compound	symmetry	case	theory	result
ordered PbZr0.5Ti0.5O3	R3m, #160	Cr_Pb, on the 3a site with 9 O neighbours at a mean 2.77 Å	r²SCAN	Bader charge on Cr for defect charge state q = +4 2.23 e; Bader charge on Cr for defect charge state q = +3 2.10 e; Bader charge on Cr for defect charge state q = +1 1.79 e; Bader charge on Cr for defect charge state q = 0 1.39 e; Bader charge on Cr for defect charge state q = -1 1.35 e
Al2SbAs	P-4m2	interstitial Cr, an ordered alloy	r2SCAN+rVV10	Bader charge on Cr for defect charge state q = +2 0.80 e; Bader charge on Cr for defect charge state q = +1 0.67 e